First-principles data

## AlB4P5 (Cm)
GFN1-xTB (tight binding) results
remark: doubtful
average electron effective mass: 0.50 m₀

## M'-type yttrium tantalate, external pressure of 7.5 GPa
BLYP results
remark: doubtful
average electron effective mass: 1.77 m₀

## rock-salt PbSe (Fm-3m), +1.6% biaxial strain in the (001) plane
DFT (r2SCAN) results
average electron effective mass: 0.16 m₀
observed: unstrained PbSe (Fm-3m): electron mass 0.3 m_e (average weighted mass)

## Sn3Si5 (P-43m)
DFT-PBEsol results
average electron effective mass: 0.17 m₀

## ordered W0.5Mo0.5Te2, nanosheet, uniaxially strained by +3% along a shortest lattice vector
GLLB-SC results
remark: doubtful: the k-points may have missed a band edge, or a crossing of bands
average electron effective mass: 0.38 m₀

## In8TeSeS6 (Cm), -1% biaxial strain in the (010) plane
DFT-PBE results
remark: doubtful: the result may have an error that comes from the set-up or the analysis
average electron effective mass: 0.37 m₀

## RbHg2BO3F2 (R32)
DFT-PBE results
average electron effective mass: 0.50 m₀

## ordered Si0.5Ge2.5N4 (Pm), uniaxially strained by -1% along [010]
DFT-PBEsol results
average electron effective mass: 0.30 m₀

## ScInGa2O6 (R3), -0.75% equibiaxial strain in (0001)
DFT-PBEsol results
average electron effective mass: 0.30 m₀

## W3MoS8 (P-6m2), +2.25% biaxial strain in the (0001) plane, other dimensions held
PBE+D3(BJ) results
average electron effective mass: 0.61 m₀

## Ga2PAs (Cm)
DFT-PBE results
average electron effective mass: 0.05 m₀

## MgSn5O6 (P4mm), +2.4% biaxial strain in the (001) plane
PBE+D3(BJ) results
average electron effective mass: 0.34 m₀